Simulation summary

We ran PET-OMat-S (machine-learned potential) on Hf₂VS₄Te₂ (#12) (remark: doubtful: it includes the strain energy of another functional's geometry) and found that its formation energy is -1.06 eV per atom. We ran HSE on the (100) surface of Ag2HgSiSe4 (I-42m) (5.8 Å film) and found that its electron affinity is 4.25 eV. When TiMnGaC (#186) is calculated with GGA-PBEsol, the density of states within about 0.2 eV of the Fermi level is 0.594 states/eV per atom, the spin polarisation near the Fermi level is 16.84 %, the shear modulus (Hill average) is 102.6 GPa, the Young's modulus (Hill average) is 247.9 GPa, the elastic constant C11 is 265.4 GPa and the elastic constant C12 is 90.93 GPa. When a slab model of the (001) surface of calcium peroxide (~14 Å thick) is calculated with LDA, the ionization energy is 4.20 eV. When V_{Au}× (site 1 of 3) in LaAu₆ (#15) (28 atoms/cell) is calculated with BEEF-vdW, the density of states within about 0.4 eV of the Fermi level is 0.394 states/eV per atom. We ran r2SCAN+SOC on As_{P} in Ta₄CoP (#97) (1 out of 4) and found that its density of states within about 0.4 eV of the Fermi level is 0.566 states/eV per atom. When MgNi2In4 (R-3m) is calculated with GGA-PBEsol, the formation energy is -0.11 eV per atom. We ran GGA-PBEsol on the (10-10) face of thallium nitrite (#152) (d_slab = 15.9 Å) and found that its electron affinity is 3.88 eV. When the (110) face of RuIr₈ (#139) (d_slab = 5.7 Å) is calculated with r²SCAN, the work function is 5.37 eV. When the (0001) surface of MnAu3 (P63/mmc) (7.0 Å film) is calculated with PBEsol+SOC (remark: not the ground state), the surface energy is 1.13 J/m². We ran BEEF-vdW on the (010) face of LaCo₂Ga₅ (#71) (d_slab = 17.1 Å) and found that its density of states within about 0.2 eV of the Fermi level is 0.545 states/eV per atom. We ran HISS on the (111) face of Ti₃Ga (#221) (d_slab = 11.5 Å) and found that its computed band gap is 0.00 eV. We ran PET-OMat-S (machine-learned potential) on Mn₃Co₂Te₆ (#148) and found that its elastic constant C44 is 34.24 GPa, its highest zone-centre vibration of the computed cell is 179.4 cm⁻¹, its energy of mixing from Co5Te6 and Mn5Te6 in the R-3 structure is 21.68 meV/atom, its Poisson's ratio (Hill average) is 0.211, its longitudinal speed of sound in a polycrystal is 3.292 km/s and its transverse speed of sound in a polycrystal is 1.991 km/s. When CoPd₄ (#12) is calculated with r²SCAN, the spin polarisation near the Fermi level is -44.69 % and the largest spin moment on one atom is 2.236 μB. We ran GGA-PBEsol on Cr2CuC (Pmmn) (remark: doubtful: the average over energy may be far from the value at the Fermi level itself, and can even change the other way) and found that its density of states within about 0.4 eV of the Fermi level is 0.898 states/eV per atom. When PdRhRu₁₂ (#10) is calculated with GGA-PBEsol, the volume is 13.5 Å³ per atom. When a (010) film of TiRu3Al2 (about 13 Å thick ({110} on the underlying cubic axes), with Ge for the outermost Al) is calculated with GGA-PBEsol, the density of states within about 0.2 eV of the Fermi level is 0.549 states/eV per atom. We ran GGA-PBEsol on F_{B} in yttrium hexaboride (#221) (1 out of 24) and found that its density of states within about 0.4 eV of the Fermi level is 0.135 states/eV per atom. We ran HSE on the (001) face of VCr₂Pt₈ (#71) (d_slab = 11.5 Å) and found that its density of states within about 0.2 eV of the Fermi level is 0.398 states/eV per atom, its spin polarisation near the Fermi level is 14.15 % and its largest spin moment on one atom is 3.674 μB. We ran r²SCAN on the (100) face of YFe₂GeP (#107) (d_slab = 5.8 Å) (remark: doubtful) and found that its surface energy is 1.66 J/m². When the (010) face of Mg₅CdS₆ (#12) (d_slab = 5.5 Å) is calculated with GGA-PBEsol, the electron affinity is 4.09 eV. When the (100) surface of IrIn5 (I4/mcm) (3.5 Å film) is calculated with BEEF-vdW (remark: doubtful: it includes the strain energy of another functional's geometry), the surface energy is 0.58 J/m². When Br substituting for Te in CuCo2Te4 (I41/amd) (1 in 16) is calculated with OFR2 (remark: doubtful: it includes the strain energy of another functional's geometry), the substitution energy is 0.07 eV. When the (100) surface of Ba2Bi2S5 (C2/m) (11.8 Å film) is calculated with HSE, the surface energy is 0.22 J/m². When CoPt₂Cu₂ (#160) is calculated with EAM (force field), the volume is 12.6 Å³ per atom. We ran r²SCAN on H_{O} (next to 1 Ge and 2 Si) in ordered Ge₀.₅Si₀.₅O₂ (#65) (1 out of 16) and found that its substitution energy is 6.73 eV. When a sheet of ZrS2Br2 (P-1) (1 layer) is calculated with HISS, the computed smallest direct gap is 2.983 eV and the hole mass (harmonic mean over directions) is 5.543 m_e. We ran HISS on a two-dimensional (2D) nanosheet of Zr₂VSe₆ (#148) (1L) (remark: doubtful) and found that its electron affinity is 5.32 eV. When a slab model of the (111) surface of AuGa₂ (~10 Å thick, outermost Ga replaced by Zn) is calculated with GGA-PBEsol (remark: doubtful), the work function is 4.21 eV. When W_{Nb} in La₃NbO₇ (#20) (1 out of 4) is calculated with r²SCAN (remark: doubtful: two programs disagree under PBEsol), the substitution energy is 2.89 eV. When Y_{Ir}× in Y₂VIr₃ (#166) (24-atom cell, chemical potentials of the pure elements) is calculated with SevenNet-0 (machine-learned potential), the formation energy is 2.59 eV. When Ag₂HgSiS₄ (#121) is calculated with r²SCAN, the elastic constant C33 is 79.61 GPa, the elastic constant C44 is 18.87 GPa, the Poisson's ratio (Hill average) is 0.380, the longitudinal speed of sound in a polycrystal is 4.005 km/s, the transverse speed of sound in a polycrystal is 1.761 km/s and the elastic Debye temperature is 210.0 K.